Computed values

Q: What does HSE06 hybrid DFT give for Ba3W2O9 (R-3m, No. 166) (6 GPa)?
A: The cell parameter a is 5.654 Å, the c-axis length is 20.48 Å, the ρ is 8.116 g/cm^3, the mean distance to the closest neighbouring atom is 2.066 Å, the distance from barium to the furthest atom in its first coordination sphere is 2.978 Å and the volumetric strain is -4.890 %.

Task: estimate the r2SCAN meta-GGA result for AuInSn (P4mm, No. 99) (4 GPa).
Answer: cell parameter a 3.304 Å, c-axis length 12.03 Å, ρ 10.89 g/cm^3, mean distance to the closest neighbouring atom 3.008 Å and Au-site bond length averaged over the 12 nearest neighbours 3.092 Å

Q: What does HSE06 hybrid DFT give for InGa2AlSb4 (I-4)?
A: The cell parameter a is 6.249 Å, the c-axis length is 12.47 Å, the ρ is 5.237 g/cm^3 and the mean distance to the closest neighbouring atom is 2.681 Å.

Task: estimate the r2SCAN meta-GGA result for SnGe5SeTe5 (Cm, No. 8) (+1.5% strain applied along the [001] axis).
Answer: cell parameter a 23.27 Å, b 4.180 Å, c-axis length 7.377 Å, ρ 5.864 g/cm^3, mean distance to the closest neighbouring atom 2.780 Å and min. Sn–1NN distance 2.816 Å

Q: What does HSE06 hybrid DFT give for KZnCdBO3Cl2 (R3) (at 0.5 GPa)?
A: The cell parameter a is 5.087 Å, the c-axis length is 27.14 Å, the ρ is 2.840 g/cm^3, the mean distance to the closest neighbouring atom is 1.947 Å and the K-site bond length averaged over the 6 nearest neighbours is 3.221 Å.

Q: What does r2SCAN meta-GGA give for potassium hexafluoroiridate(V) (R-3m, No. 166)?
A: The cell parameter a is 7.545 Å, the c-axis length is 7.242 Å, the ρ is 4.818 g/cm^3 and the mean distance to the closest neighbouring atom is 2.015 Å.

Task: estimate the HSE06 hybrid DFT result for Sr3ZnSb2O9 (P-3m1, No. 164).
Answer: cell parameter a 5.654 Å, c-axis length 6.975 Å, ρ 6.155 g/cm^3 and mean distance to the closest neighbouring atom 2.125 Å

Task: estimate the r2SCAN meta-GGA result for Zr2TiCo2Si3 (Cmc21, No. 36).
Answer: cell parameter a 3.755 Å, b 9.930 Å, c-axis length 12.68 Å, ρ 6.074 g/cm^3 and mean distance to the closest neighbouring atom 2.418 Å

Task: estimate the r2SCAN meta-GGA result for BaCuTeO6 (P312).
Answer: cell parameter a 5.140 Å, c-axis length 5.784 Å, ρ 5.327 g/cm^3 and mean distance to the closest neighbouring atom 2.010 Å

Task: estimate the r2SCAN meta-GGA result for TaV2Nb2Si10 (I4/mmm, No. 139).
Answer: cell parameter a 3.211 Å, c-axis length 40.15 Å, ρ 6.011 g/cm^3, mean distance to the closest neighbouring atom 2.572 Å, min. V–1NN distance 2.549 Å and distance from vanadium to the furthest atom in its first coordination sphere 2.595 Å

Task: estimate the r²SCAN+D3(BJ) result for BiSb3As4Se4 (Cm, No. 8).
Answer: cell parameter a 20.75 Å, b 5.595 Å, c-axis length 5.762 Å, ρ 6.138 g/cm^3, mean distance to the closest neighbouring atom 2.590 Å and cell angle beta (conventional cell) 105.8 deg

Task: estimate the HSE06 hybrid DFT result for ordered Mg0.25Hg0.75S (R3m, No. 160).
Answer: cell parameter a 4.153 Å, c-axis length 40.49 Å, ρ 6.214 g/cm^3, mean distance to the closest neighbouring atom 2.523 Å, min. Mg–1NN distance 2.451 Å and distance from magnesium to the furthest atom in its first coordination sphere 2.493 Å

Task: estimate the HSE06 hybrid DFT result for SrAg2SnS3Se (P1, No. 1).
Answer: cell parameter a 6.375 Å, b 6.416 Å, c-axis length 6.405 Å, ρ 4.926 g/cm^3, mean distance to the closest neighbouring atom 2.526 Å and min. Sr–1NN distance 3.161 Å

Task: estimate the DFT (PBEsol) result for UNiP2 (P4/nmm) (+1% biaxial strain in the (001) plane).
Answer: cell parameter a 3.732 Å, c-axis length 8.848 Å, ρ 9.665 g/cm^3, mean distance to the closest neighbouring atom 2.516 Å, min. U–1NN distance 2.808 Å and distance from uranium to the furthest atom in its first coordination sphere 2.982 Å

Task: estimate the DFT (PBEsol) result for WCoFe6 (Fmmm, No. 69) (remark: doubtful).
Answer: cell parameter a 4.933 Å, b 7.003 Å, c-axis length 9.967 Å, ρ 11.15 g/cm^3 and mean distance to the closest neighbouring atom 2.377 Å

Q: What does r2SCAN meta-GGA give for Au9CuAg2 (Cmmm, No. 65)?
A: The cell parameter a is 4.018 Å, the b is 12.34 Å, the c-axis length is 8.241 Å, the ρ is 16.68 g/cm^3 and the mean distance to the closest neighbouring atom is 2.835 Å.